Calculated properties

- As₄TeSe₅ in #8: G0W0 with spin-orbit coupling theoretical Eg 0.9 eV [experiment: As2Se2.5Te0.5 (alloy, amorphous): optical gap 1.13 eV (298 K, photon energy where absorption coefficient is about 8 cm-1, optical transmission)]
- Hf₂BSb in #194: r2SCAN meta-GGA theoretical Eg 0.0 eV
- Ba3Ir2O9 in P-3m1: HSE06 hybrid DFT theoretical Eg 2.0 eV
- YUO4 in R-3m: HSE06 hybrid DFT theoretical Eg 2.7 eV
- Sn₄PdCa₂₃O₃₂ in #10: r2SCANh theoretical Eg 1.5 eV
- MgLi₂SiTe₃Se in #8: r2SCAN+rVV10 theoretical Eg 1.7 eV
- LaRbSe₂ in #166: r2SCAN+rVV10 theoretical Eg 2.6 eV
- Sn₂PdSrO₆ in #65: r2SCAN+rVV10 theoretical Eg 0.8 eV
- ZnRh₂Nb in #225: r2SCAN meta-GGA theoretical Eg 0.0 eV
- RbHf2TaN4 in P-6m2: r2SCAN meta-GGA theoretical Eg 0.4 eV
- SnCa₃O₃Te in #31: r2SCAN meta-GGA theoretical Eg 0.9 eV
- KAsTe in R-3m: r2SCAN meta-GGA theoretical Eg 1.1 eV
- Rb₂TeO₄ in #12: HSE06 hybrid DFT theoretical Eg 4.6 eV
- In₂C₃N₆ in #167: DD-r2SCANH with spin-orbit coupling theoretical Eg 4.5 eV
- CaBiO₄CF in #29: HSE06 hybrid DFT theoretical Eg 4.2 eV
- Cd2SeS in R-3m: HSE06 hybrid DFT theoretical Eg 0.6 eV
- ZnCu₂SiSe₂S₂ in #116: r2SCANh theoretical Eg 1.9 eV
- Bi₂S₃ in #166: G0W0 with spin-orbit coupling theoretical Eg 0.7 eV [experiment: Bi2S3 (Pnma): band gap 1.3 eV (298 K)]
- MgIn2SnAs4 in I-42m: HSE06 hybrid DFT theoretical Eg 0.9 eV
- ThCaN₂ in #166: HSE06 hybrid DFT theoretical Eg 2.2 eV
- Sn₂Ga₃Ba₃SbO₁₄ in #150: G0W0 with spin-orbit coupling theoretical Eg 4.9 eV
- Zr₅CN₄ in #63: r2SCAN meta-GGA theoretical Eg 0.0 eV
- Zn₃Si₂P₂Se₄ in #122: HSE06 hybrid DFT theoretical Eg 2.7 eV
- PdBaSe in #198: HSE06 hybrid DFT theoretical Eg 1.2 eV